DFT results

| Crystal | System | Functional | Remark | Quadrupole coupling C_Q of ¹⁷O [MHz] |
|---|---|---|---|---|
| low-density amorphous InGaZnO<sub>4</sub> (4.75 g/cm³) | O atom (bonded to 2 In and 2 Zn; 3.58 Å from the defect) at an O vacancy holding one H (charge -1; as H on metal; the missing O was bonded to 2 In, 1 Ga and 1 Zn; nearest metals Zn at 2.1 Å, Ga at 2.2 Å, In at 2.6 Å, Ga at 3.2 Å and In at 3.2 Å) | LAK on r2SCAN geometries | such values missed their lab check; a learned potential made the glass; it may ionize in a larger cell; metals trap two of the electrons, and in HSE06 such forms are almost never as stable as charge +1; includes a lasting rearrangement of the glass | 2.40 |